{"formula": "(NO2)W2F13", "sg": "P-1", "xc": "BSE on r²SCAN", "linear dichroism of the O K edge [Mb]": 11.57, "depth of the O K edge's first peak under the conduction band by the Bethe-Salpeter equation [eV]": 7.9}
{"formula": "Li2Cd3Cl8", "sg": "C2/m", "xc": "DFT (r2SCAN)", "volume [Å³/atom]": 24}
{"formula": "Li4ON2", "sg": "Immm", "xc": "DFT (r2SCAN)", "volume [Å³/atom]": 9}
{"formula": "3R-CuRhO2", "case": "temperature: 300", "xc": "hybrid DFT (HSE06)", "lattice thermal conductivity along c at 300 K by the Boltzmann equation in HSE06 [W/(m K)]": 101.82}
{"formula": "SrLa5BiS7", "sg": "P1", "xc": "DFT (r2SCAN)", "bulk modulus [GPa]": 63}
{"formula": "LiMg4HgSi", "sg": "P4/mmm", "case": "(201) surface", "xc": "DFT (r2SCAN)", "surface energy [J/m2]": 0.8}
{"formula": "Bi6O6TeBr4", "sg": "I4/mmm", "xc": "hybrid DFT (HSE06)", "calculated least direct gap [eV]": 1.88, "density [g/cm³]": 7.86, "energy above competing phases [meV/atom]": 20}
{"formula": "MgNi4H4", "sg": "I4/m", "case": "spin-orbit: if heavy", "xc": "r²SCAN with the coupling to phonons", "Sommerfeld coefficient γ in r2SCAN, with any correction for spin-orbit coupling [mJ/(mol K²)]": 9.49}
{"formula": "BaSr2Ge3O9 (001) surface", "sg": "P-1", "xc": "DFT (r2SCAN)", "ionization potential [eV]": 6.0}
{"formula": "monoclinic Y2WO6", "xc": "r²SCANh", "formation energy [eV/atom]": -3.3, "lab value": "formation enthalpy -2929 kJ/mol"}
{"formula": "Ti3B4N", "sg": "R-3m", "xc": "r²SCAN, quasi-harmonic to first order", "thermal expansion along c at 300 K by r2SCAN [10⁻⁶/K]": 7.1}
{"formula": "Nb4C3N", "sg": "I4/mmm", "xc": "DFT (r2SCAN)", "formation energy [eV/atom]": -0.8}